When interstitial H in amorphous InGaZnO4 (cooled at 3 K/ps) (charge +1, as a hydroxyl whose O is bonded to Zn at 2.01 Å, Zn at 2.03 Å, In at 2.19 Å, with the next O 1.68 Å from H) is calculated with DFT-r2SCAN (remark: a learned potential made the glass; this method's wavenumbers just missed their lab check), the O-H stretching vibration wavenumber without anharmonic correction is 2955 cm^-1, the R_O-H is 1.004 Å and the Bader charge of the hydrogen atom is 0.62 e.
When the band of the N-N stretch of NH2 bonded to Hf and N (mixed with the wag of NH2 bonded to Hf and N; one mode per cell) at the reacting site after the step O-HfCl3* + N2H4 → O-HfCl2(NHNH2)* + HCl (earlier: HfCl4 binds at O-H and loses Cl as HCl) on α-cristobalite SiO2(101) surface with 4.9 single silanol groups per nm² (cell covering 1.6 square nanometres) is calculated with r2SCAN+rVV10 (remark: such values missed their lab check in r2SCAN+rVV10; the product may have lower forms), the harmonic frequency is 903 cm^-1 and the harmonic freq. (deuterated, H → D) is 736 cm^-1.